Simulation summary

We ran r2SCAN on CsTi3O6 (space group Immm) and found that its average volume per atom is 14.8 Å³ per atom. When TlBa<sub>2</sub>LaHf<sub>4</sub>O<sub>12</sub> (space group Pm, #6) is calculated with r2SCAN, the self-trapping energy E<sub>ST</sub> of a hole is 0.30 eV and the separation between the STH level and the top of the valence band is 1.11 eV. When CaHgSe<sub>2</sub> (space group Pnnm, #58) is calculated with r2SCAN, the formation energy is -1.28 eV per atom. We ran r2SCAN+rVV10 on ordered Hg<sub>0.25</sub>Cd<sub>0.25</sub>Zn<sub>0.5</sub>Te (space group I-4, #82) and found that its average volume per atom is 31.2 Å³ per atom. When a (3-1-21)-oriented Ra<sub>9</sub>Pd<sub>6</sub>O<sub>2</sub> surface (space group R-3, #148) is calculated with r2SCAN, the surface energy σ is 0.42 J/m^2. When RbIn<sub>31</sub> (space group I4/mmm, #139) is calculated with r2SCAN, the average volume per atom is 27.2 Å³ per atom. We ran the study of a defect (r2SCAN+rVV10, along one configuration coordinate) on Mg on Al's site in MgAl2TeSeS2 (space group R3m) and found that its full width at half-maximum (FWHM) of the defect-related PL band at 300 K is 0.49 eV and its defect electron-phonon coupling strength (Huang-Rhys S) is 25.8. When TlMn3Al7SnTe16 (space group P1) is calculated with HSE06, the formation energy is -0.52 eV per atom. We ran r2SCAN+rVV10 on a (21-30)-oriented Cs<sub>2</sub>PtSn<sub>3</sub> surface (space group P-62m, #189) (remark: perhaps lowered by a distortion) and found that its surface energy σ is 0.32 J/m^2. When a (01-15)-oriented YTa<sub>3</sub>C<sub>4</sub> surface (space group R-3m, #166) is calculated with PBEsol, the workfunction is 2.87 eV. When ordered Hf<sub>0.25</sub>Ti<sub>0.75</sub>C (space group R-3m, #166) is calculated with r2SCAN, the average volume per atom is 10.7 Å³ per atom. We ran a learned potential (on structures that it relaxed and DFT didn't) on Ta3NbNi2 (space group Fmm2) (ion: Ni, by: vacancy, directions: 1) and found that its activation energy for nickel migration by the vacancy mechanism along the most favourable path, from a machine-learned interatomic potential is 0.96 eV. When YB3O6 (space group Cccm) is calculated with r2SCAN+rVV10, the theoretical bandgap energy is 5.29 eV. When a (130)-oriented Cd<sub>16</sub>Be<sub>3</sub>PdS<sub>20</sub> surface (space group I-4, #82) is calculated with r2SCAN, the surface energy σ is 0.46 J/m^2. When CoPd<sub>2</sub>Pt<sub>2</sub> (space group P2/m, #10) is calculated with r2SCAN, the bulk elastic modulus is 210 GPa. We ran r2SCAN+rVV10 on La2YMgO5Cl (space group P21/c) and found that its bulk elastic modulus is 91 GPa. We ran r2SCAN on V2Sb (space group I4/mmm) and found that its formation energy is -0.28 eV per atom. We ran r2SCAN on Ti<sub>3</sub>Au<sub>2</sub>B<sub>4</sub> (space group P-3m1, #164) and found that its E<sub>compound</sub> − E<sub>competing</sub> phases is 76 meV per atom and its DOS at the Fermi level is 0.34 per eV per atom. We ran r2SCAN on KCuZnTe<sub>2</sub> (space group I-4m2, #119) and found that its formation energy is -0.63 eV per atom. We ran r2SCAN on a dilute Cu solute in NbW<sub>3</sub> (space group Cmcm, #63) and found that its solution energy of Cu relative to its pure element is 1.64 eV, its E<sub>sol</sub>(Cu) at the solubility limit is 1.64 eV, its lattice volume change per dissolved copper atom is -2.4 Å³ and its heat of solution at saturation minus that from the element is 0.00 eV. When Pt<sub>3</sub>Ga<sub>4</sub>Ge<sub>3</sub> (space group Im-3m, #229) is calculated with r2SCAN, the formation energy is -0.31 eV per atom. We ran r2SCAN on an interstitial helium atom in Pa<sub>2</sub>Ni<sub>9</sub>P (space group Pmmm, #47) and found that its interstitial helium binding energy is -2.01 eV, its excess volume of the cell with one added He atom over the pristine cell is 5.1 Å³ and its M<sub>tot</sub>(host cell + one He atom) − M<sub>tot</sub>(host cell) is 0.00 μ_B. We ran r2SCAN+U+rVV10 on copper(I) oxide (Cu<sub>2</sub>O) (space group Pn-3m, #224) and found that its bulk elastic modulus is 125 GPa. Experimentally, Cu2O (Pn-3m) has a bulk modulus of 105 GPa. We ran r2SCAN+D4 on 3R-molybdenum disulphide and found that its formation energy is -1.00 eV per atom. Measurements on MoS2 (molybdenite, C7, P63/mmc) find a formation enthalpy of -276.1 kJ/mol (298.15 K). When CoGa3(BO3)4 (space group R32) is calculated with r2SCAN, the modulus of rigidity is 126 GPa and the elastic modulus is 318 GPa. When Pt<sub>12</sub>CuAu<sub>5</sub> (space group P31m, #157) is calculated with r2SCAN, the modulus of rigidity is 51 GPa and the elastic modulus is 142 GPa. When Co<sub>4</sub>ZnAl<sub>3</sub> (space group Im-3m, #229) is calculated with r2SCAN, the theoretical bandgap energy is 0.00 eV. We ran HSE06 on Mg<sub>5</sub>OsTe<sub>36</sub>O<sub>78</sub> (space group P3, #143) and found that its theoretical band gap with SOC is 1.06 eV. We ran r2SCAN+rVV10 on the (110) surface of Ru4ZnAl2Sn (space group P4/mmm) and found that its surface energy σ is 2.57 J/m^2. We ran r2SCAN on a (100)-oriented Mn<sub>2</sub>Sc<sub>3</sub>AlO<sub>8</sub> surface (space group P4<sub>3</sub>32, #212) and found that its ionization energy is 4.27 eV. When Ba6BiAl(BO3)6 (space group P-3m1) is calculated with r2SCAN+rVV10, the magnetic moment per atom is 0.00 μB/atom. When a (100)-oriented cubic Laves phase NbCo<sub>2</sub> surface is calculated with r2SCAN, the surface energy σ is 2.85 J/m^2.